Simulation summary

Calculations on 29.9In2O3·41.7GeO2·19.4SnO2·9Ga2O3 glass with r²SCAN with HSE06's shift (remark: a learned potential made the glass) yield a refractive index at 633 nm of 1.992. Calculations on 64.9SnO2·20.3In2O3·14.9Ga2O3 glass with r²SCAN with HSE06's shift (remark: a learned potential made the glass) yield a refractive index at 633 nm of 2.056. With r²SCAN with HSE06's shift, we obtain for amorphous In81Zn11Sn8 oxide (remark: a learned potential made the glass) a refractive index at 633 nm of 2.143. Calculations on Si40B8C52 glass (mass density 2.400 g cm⁻³) with r²SCAN with HSE06's shift (remark: a learned potential made the glass; this method failed a lab check: refractive index) yield a refractive index at 633 nm of 2.778. Calculations on 50.4In2O3·31.6SiO2·18ZnO glass with r²SCAN with HSE06's shift (remark: a learned potential made the glass) yield a refractive index at 633 nm of 1.965. With r²SCAN with HSE06's shift, we obtain for 73.4ZnO·20.2ZrO2·6.4In2O3 glass (remark: a learned potential made the glass) a refractive index at 633 nm of 2.076. With r²SCAN with HSE06's shift, we obtain for amorphous Zn39Sn31Ga30 oxide (remark: a learned potential made the glass) a refractive index at 633 nm of 2.008. Calculations on 52.8ZnO·22.7In2O3·24.5SiO2 glass with r²SCAN with HSE06's shift (remark: a learned potential made the glass) yield a refractive index at 633 nm of 1.939. Calculations on 70.5ZnO·25.9SnO2·3.6Al2O3 glass with r²SCAN with HSE06's shift (remark: a learned potential made the glass) yield a refractive index at 633 nm of 2.033. With r²SCAN with HSE06's shift, we obtain for 25.9In2O3·18Ga2O3·36ZnO·20.1SnO2 glass (remark: a learned potential made the glass) a refractive index at 633 nm of 2.055. With r²SCAN with HSE06's shift, we obtain for 39.9In2O3·39.2ZnO·21SnO2 glass (remark: a learned potential made the glass) a refractive index at 633 nm of 2.124. Calculations on amorphous Sn54Mg25Hf16In5 oxide with r²SCAN with HSE06's shift (remark: a learned potential made the glass) yield a refractive index at 633 nm of 1.991. With r²SCAN with HSE06's shift, we obtain for 80.2SiO2·12La2O3·7.8Al2O3 glass (remark: a learned potential made the glass) a refractive index at 633 nm of 1.607. Calculations on 41.8In2O3·36.9SnO2·21.3HfO2 glass with r²SCAN with HSE06's shift (remark: a learned potential made the glass) yield a refractive index at 633 nm of 2.094. Calculations on amorphous Si57H43 at 1.790 g/cm³ with r²SCAN with HSE06's shift (remark: a learned potential made the glass; this method failed a lab check: refractive index) yield a refractive index at 633 nm of 3.059. Calculations on 25In2O3·42.5SnO2·32.5SiO2 glass with r²SCAN with HSE06's shift (remark: a learned potential made the glass) yield a refractive index at 633 nm of 1.938.